Crystal & Space group & System & Functional & Remark & Work function [eV] \\
\hline
Bi$_5$Y$_6$Te & C2/m, No. 12 & (010) facet, 19.8 Å slab & DFT-r2SCAN & - & 3.67 \\
TaSiC$_2$ & Cm, No. 8 & (010) facet, 8.1 Å slab & SOGGA & - & 3.98 \\
InZnLaCa & F$\bar{4}$3m, No. 216 & (110) facet, 5.3 Å slab & HISS & - & 3.00 \\
Hf$_6$CN$_5$ & C2/m, No. 12 & (100) facet, 20.3 Å slab & DFT-PBEsol & - & 2.28 \\
ZnNiIrTa & I$\bar{4}$m2, No. 119 & (100) facet, 7.8 Å slab & DFT-PBEsol & - & 4.77 \\
PtZr$_2$Si$_2$ & Immm, No. 71 & (100) facet, 3.8 Å slab & DFT-PBEsol & - & 4.13 \\
SnInAu$_2$ & - & (11$\bar{2}$0)-oriented film, film thickness ~8 Å, plane indexed on the ordered lattice & DFT-r2SCAN & - & 4.33 \\
SmAu2Si2 & I4/mmm & (100) surface, 4.3 Å film & HSE12s & - & 4.14 \\
lacunar spinel V$_4$GeSe$_8$ & - & (001) facet, 10.0 Å slab & DFT-r2SCAN & doubtful & 4.66 \\
Ta$_3$CSe$_3$ & R$\bar{3}$, No. 148 & two-dimensional crystal, layer number N = 1 & DFT-r2SCAN & - & 4.80 \\
Zr$_3$As$_2$ & - & (001)-oriented film, around 10 angstroms thick, outermost zirconium swapped out for tantalum & WC & - & 3.79 \\
NiPtFe$_2$ & I$\bar{4}$m2, No. 119 & (100) facet, 3.7 Å slab & DFT-PBEsol & - & 4.61 \\